DFT results

crystal  space group  theory  work function [eV]
NbMo4 (0001) surface  R-3m, rhombohedral  r²SCAN  4.0